Formula & Symmetry & Case & Theory & Remark & Result \\
\hline
Cr$_2$MoVN$_4$ & P$\bar{6}$m2, #187 & - & PBEsol & - & density of states within about 0.2 eV of the Fermi level 0.477 states/eV per atom; shear modulus (Hill average) 259.4 GPa; Young's modulus (Hill average) 631.0 GPa; elastic constant C11 657.5 GPa; elastic constant C12 178.9 GPa; elastic constant C13 210.6 GPa \\
Ta2Nb2CN & P3m1 & (11-20) surface, 6.2 Å film & r2SCAN+rVV10 & - & density of states within about 0.2 eV of the Fermi level 0.664 states/eV per atom \\
Hf$_5$Ru$_6$Sn & Immm, #71 & (001) face, d$_{slab}$ = 20.4 Å & HSE06 & - & density of states within about 0.2 eV of the Fermi level 0.234 states/eV per atom \\
CrTaC2 & P4/mmm & (110) surface, 10.8 Å film & v2-sregTM & - & density of states within about 0.2 eV of the Fermi level 0.525 states/eV per atom; spin polarisation near the Fermi level 52.99 %; largest spin moment on one atom 2.345 μB \\
FePd$_3$ & R$\bar{3}$m, #166 & (11$\bar{2}$0) face, d$_{slab}$ = 4.1 Å & r2SCAN+rVV10 & - & density of states within about 0.2 eV of the Fermi level 0.731 states/eV per atom; spin polarisation near the Fermi level -47.95 %; largest spin moment on one atom 3.374 μB \\
UIr$_2$Ge$_2$ & P4/nmm, #129 & - & HISS & not the ground state & density of states within about 0.2 eV of the Fermi level 0.328 states/eV per atom; spin polarisation near the Fermi level 8.26 %; largest spin moment on one atom 2.108 μB \\
Ti$_4$MoCo$_3$ & P4/mmm, #123 & (110) face, d$_{slab}$ = 6.4 Å & r2SCAN & - & density of states within about 0.2 eV of the Fermi level 0.892 states/eV per atom \\
Hf5MoRu4 & P4/mmm & - & HSE06 & - & density of states within about 0.2 eV of the Fermi level 0.359 states/eV per atom \\